DFT results

compound & system & method & remark & ionisation potential referenced to the higher of the two faces' vacuum levels [eV] & IP (surface with the lower vacuum level) [eV] & electron affinity χ on the side with the higher vacuum level [eV] & electron affinity (EA) on the lower-vacuum-level side [eV] \\
\hline
a free-standing (001) film of 6 cation layers cut from tetragonal (P42/nmc) Hf0.5Zr0.5O2 & indexed on a 3.6 × 3.6 × 5.2 Å cell, Hf and Zr in alternate planes, with 1 HF taken up on each face per 26 Å² cell & HSE06 on r2SCAN+rVV10 geometries & not checked against measurements; the film left that phase as it relaxed, and what it became depends on the search; sensitive to the arrangement of H; the k-mesh can miss a band edge & 8.65 & 8.50 & 3.03 & 2.88 \\